Task: estimate the DFT (r2SCAN) result for Mg7CrS8 (space group I4/mmm).
Answer: calculated density 2.85 g/cc, energy relative to competing phases 22 meV/atom and cohesive energy of the solid 3.99 eV atom⁻¹

Q: What does DFT (r2SCAN) give for HfTa3Nb4 (space group Im-3m)?
A: The calculated density is 12.33 g/cc, the energy relative to competing phases is 55 meV/atom, the cohesive energy of the solid is 6.92 eV atom⁻¹ and the total density of states (TDOS) at EF is 1.45 per eV per atom.

Task: estimate the r2SCANh result for In16O17 (space group Cm).
Answer: calculated density 5.95 g/cc and energy relative to competing phases 45 meV/atom

Q: What does DFT (r2SCAN) give for ReMnB4 (space group Pmmn)?
A: The calculated density is 9.25 g/cc, the energy relative to competing phases is 85 meV/atom, the cohesive energy of the solid is 6.24 eV atom⁻¹ and the total density of states (TDOS) at EF is 0.20 per eV per atom.

Task: estimate the DFT (r2SCAN) result for Y₅Si₃O₁₂N (space group P2₁/m).
Answer: calculated density 4.72 g/cc, energy relative to competing phases 23 meV/atom and cohesive energy of the solid 6.95 eV atom⁻¹

Q: What does DFT (r2SCAN) give for SrNd₂B₁₅H₂ (space group I4/mmm)?
A: The calculated density is 4.37 g/cc, the energy relative to competing phases is 22 meV/atom and the total density of states (TDOS) at EF is 0.08 per eV per atom.

Q: What does DFT (r2SCAN) give for YNiAl₄Si₂ (space group R3̄m)?
A: The calculated density is 3.58 g/cc, the energy relative to competing phases is -18 meV/atom, the cohesive energy of the solid is 4.56 eV atom⁻¹ and the total density of states (TDOS) at EF is 0.19 per eV per atom.

Task: estimate the DFT (r2SCAN) result for CdSc₂O₄ (space group Fd3̄m).
Answer: calculated density 4.86 g/cc, energy relative to competing phases 1 meV/atom and cohesive energy of the solid 6.03 eV atom⁻¹

Q: What does DFT (r2SCAN) give for ReFe₃Si₄ (space group P4/mmm)?
A: The calculated density is 8.79 g/cc, the cohesive energy of the solid is 5.19 eV atom⁻¹ and the total density of states (TDOS) at EF is 0.325 per eV per atom.

Task: estimate the DFT (r2SCAN) result for Ti4Be2C5 (space group P-3m1).
Answer: calculated density 4.41 g/cc, energy relative to competing phases 4 meV/atom, cohesive energy of the solid 6.63 eV atom⁻¹ and total density of states (TDOS) at EF 0.11 per eV per atom

Q: What does DFT (r2SCAN) give for MgSn(PO4)2 (space group C2/m)?
A: The calculated density is 4.05 g/cc, the energy relative to competing phases is 11 meV/atom and the cohesive energy of the solid is 5.30 eV atom⁻¹.

Q: What does DFT (r2SCAN) give for Tl3InSb2Te2Se4 (space group C2/m)?
A: The calculated density is 7.08 g/cc, the energy relative to competing phases is 21 meV/atom and the cohesive energy of the solid is 2.79 eV atom⁻¹.

Task: estimate the DFT (r2SCAN) result for CuMn₃Se₄ (space group P4̄3m).
Answer: calculated density 4.75 g/cc, cohesive energy of the solid 3.68 eV atom⁻¹ and total density of states (TDOS) at EF 0.311 per eV per atom

Q: What does r2SCAN+rVV10 give for LiZrRhSn (space group F4̄3m)?
A: The calculated density is 8.02 g/cc, the energy relative to competing phases is -117 meV/atom and the cohesive energy of the solid is 5.06 eV atom⁻¹.

Q: What does DFT (r2SCAN) give for BaCuAuO₄ (space group C2/m)?
A: The calculated density is 6.62 g/cc, the energy relative to competing phases is 63 meV/atom and the cohesive energy of the solid is 4.23 eV atom⁻¹.

Task: estimate the r2SCAN+U result for NbVO₅ (space group Pnma).
Answer: calculated density 3.59 g/cc and energy relative to competing phases 23 meV/atom